DFT results

low-density a-InGaZnO₄ model with ρ = 5.24 g·cm⁻³, O atom (bonded to 1 In and 3 Zn; to 2 In and 1 Zn without the defect; 2.52 Å from the defect) at an O vacancy (charge +2; the missing O was bonded to 1 Ga and 2 Zn; nearest metals Zn at 2.1 Å, Zn at 3.1 Å, Zn at 3.3 Å, Zn at 3.4 Å and In at 3.4 Å) by r2SCAN (remark: such values missed their lab check; a learned potential made the glass; includes a lasting rearrangement of the glass; the sign means little, as η is near 1) => C_Q(¹⁷O) -3.53 MHz, quadrupole asymmetry parameter η 0.97